DFT results

According to HSE06, orthorhombic cadmium scandium indium selenide CdScInSe4 in #16 (remark: doubtful: it includes the strain energy of another functional's geometry) has an alloy formation enthalpy from the P-42m parent compounds CdIn2Se4 and CdSc2Se4 of 8.888 meV/atom.